First-principles data

DFT-r2SCAN predicts that CaIrF6·2H2O [P2_1/c] has an energy above hull (E_hull) of 95 meV atom⁻¹, an atomisation energy per atom of 4.09 eV per atom, a calculated density of 4.24 g/cc, a formation energy per atom including spin-orbit coupling of -1.994 eV per atom and a cohesion energy calculated with SO coupling of 4.05 eV per atom. DFT-r2SCAN gives Ag2AlCr2S6 [C2/m] a stiffness coefficient c44 of 1.2 GPa, a stiffness coefficient c55 of 1.8 GPa, a stiffness coefficient c66 of 37.1 GPa, a stiffness coefficient c15 of -1.6 GPa, a stiffness coefficient c25 of 2.3 GPa and a stiffness coefficient c35 of -1.1 GPa. DFT-r2SCAN predicts that Ca2P2O7·2H2O [P-1] has a mean Bader basin volume V_Bader of Ca of 12.1 Å3, a mean Bader basin volume V_Bader of H of 1.8 Å3, a mean Bader basin volume V_Bader of P of 2.8 Å3 and a mean Bader basin volume V_Bader of O of 16.3 Å3. r²SCAN+U gives beta-NiO4U a me* of 9.50 m_e. DFT-r2SCAN predicts that SmOF [R-3m] has a Sm 5d orbital occupancy per atom of 1.1, an occupied Sm 5d band center relative to the valence band maximum of -2.41 eV, an O 2p orbital occupancy per atom of 4.9, an occupied O 2p band center relative to the valence band maximum of -1.10 eV, a F 2p orbital occupancy per atom of 5.6 and an occupied F 2p band center relative to the valence band maximum of -3.89 eV. r²SCAN shifted to the HSE06 gap gives CmPN2 [C2/c] a refractive index at 589 nm for light polarized at 56° to a of 2.45, an index of refraction along b at a wavelength of 589 nm of 2.70 and an index of refraction at 589 nm for light polarized 29° from the c-axis of 2.99. r²SCAN shifted to the HSE06 gap predicts that B8O [C2/m] has an absorption threshold for vertical transitions at α = 1 μm⁻¹ of 3.78 eV, a theoretical E_onset − Eg of 0.49 eV, an absorption threshold for vertical transitions at α = 10 μm⁻¹ of 4.44 eV, a direct optical absorption coefficient α at λ = 589 nm of 0.00 per μm and an ideal solar cell efficiency η (thickness L = 0.5 μm, direct absorption) of 0.4 %. DFT-r2SCAN predicts that F4PbRbTl [I4mm] has a me* of 0.74 m_e. r²SCAN+U predicts that F6InNiTl [P312] has an atomic volume of 17 Å³/atom. DFT-r2SCAN gives Cu4HfY [P4/mmm] a real relative permittivity (n² − k²) at 633 nm of 4.1 and an imaginary part of the relative permittivity at 633 nm of 22. r²SCAN+rVV10 predicts that C21H24O11 [P1] has a shortest C–H distance of 1.08 Å, a shortest C–O distance of 1.21 Å and a smallest carbon–carbon separation d_min of 1.38 Å. r²SCAN+rVV10 gives Se3TlU [C2/m] a shortest U–Se distance of 2.61 Å and a shortest Tl–Se distance of 3.04 Å. r²SCAN+U+rVV10 gives Cl2CrH12IN4 [C2/m] an I 5p orbital occupancy per atom of 5.7, an occupied I 5p band center relative to the valence band maximum of -0.26 eV, a Cl 3p orbital occupancy per atom of 5.6 and an occupied Cl 3p band center relative to the valence band maximum of -1.77 eV. r²SCAN+rVV10 predicts that C7H13N3O3 [P21] has a G of 6.8 GPa, an elastic modulus of 17.8 GPa, a Poisson's ratio ν of 0.30, a calculated density of 1.43 g/cc, a bulk modulus of 14.1 GPa and a universal elastic anisotropy index of 3.4. DFT-r2SCAN gives LiSbS2 [R-3] a mean Bader basin volume V_Bader of Li of 4.0 Å3, a mean Bader basin volume V_Bader of Sb of 23.0 Å3 and a mean Bader basin volume V_Bader of S of 30.9 Å3. DFT-r2SCAN gives Ba2PtZrO6 [Fm-3m] a G of 97.1 GPa, an elastic modulus of 246 GPa, a Poisson's ratio ν of 0.27, a calculated density of 7.88 g/cc, a bulk modulus of 174 GPa and a universal elastic anisotropy index of 0.21. r²SCAN+rVV10 shifted to the HSE06 gap gives Br6LiPuTl [P-31c] a RI at 589 nm (polarization ⊥ c) of 2.16 and a refractive index along the c axis at 589 nm of 2.26. DFT-r2SCAN gives Np6PuN12 [R-3] a shortest Np–N distance of 2.15 Å and a shortest Pu–N distance of 2.19 Å. r²SCAN with spin–orbit coupling predicts that CoIrGe [Pnma] has a magnetic anisotropy constant K of 1.96 MJ/m³, a magnetocrystalline energy of 0.48 meV per magnetic atom, a μ₀H_a of 11 T, a dimensionless magnetic hardness (κ) of 3.55, a theoretical maximum energy product of 39 kJ/m³ and a spin part of the magnetisation of 0.44 T. DFT-HSE06 predicts that F5MgSb [P2_1/c] has a theoretical minimum direct band gap of 5.60 eV, a theoretical band gap in the presence of spin-orbit coupling of 5.56 eV and a theoretical SOC-corrected minimum direct gap of 5.56 eV. DFT-r2SCAN gives Rh3Ru3V2 [Pmmm] a mean Bader basin volume V_Bader of V of 9.1 Å3, a mean Bader basin volume V_Bader of Ru of 14.8 Å3 and a mean Bader basin volume V_Bader of Rh of 15.0 Å3. DFT-r2SCAN predicts that Au3Ge4SnSr2 [P-4m2] has an average interband contribution to Im(ε) in the 800–2500 nm range of 43. r²SCAN+rVV10 predicts that AuCaTe3Y [Cmcm] has a me* of 0.69 m_e. DFT-r2SCAN gives F2HLi3 [P3m1] a me* of 0.84 m_e. DFT-HSE06 gives AgF6RhTl [P312] a theoretical bandgap of 1.3 eV. DFT-r2SCAN gives In3Ir2La3 [P-62m] a resistivity × MFP, worst axis of 26.6 ×10⁻¹⁶ Ω m². DFT-r2SCAN gives CaPt7Si2Sr2 [R-3m] a shortest Pt–Si distance of 2.38 Å, a smallest platinum–platinum separation d_min of 2.78 Å, a shortest Ca–Si distance of 3.24 Å and a shortest Sr–Pt distance of 3.29 Å. DFT-HSE06 gives GdKMnS3 [Cmcm] a theoretical minimum direct band gap of 3.09 eV. DFT-r2SCAN predicts that Sc6In2O [Fm-3m] has a logarithmic volume derivative of the magnetic moment of 0.30 and a bulk modulus of 82.1 GPa. DFT-r2SCAN gives CaPd3Zn2 [P6/mmm] an incompressibility of 110 GPa. DFT-r2SCAN predicts that NZn6Zr6 [Fd-3m] has an incompressibility of 122 GPa. DFT-r2SCAN gives BaGe3Ru [I4mm] an interband part of Im ε(ω) at a photon energy of 0.5 eV of 55, an interband part of Im ε(ω) at a photon energy of 0.75 eV of 45, an interband part of Im ε(ω) at a photon energy of 1 eV of 40, an interband part of Im ε(ω) at a photon energy of 1.25 eV of 35, an interband part of Im ε(ω) at a photon energy of 1.5 eV of 34 and an interband part of Im ε(ω) at a photon energy of 2 eV of 14.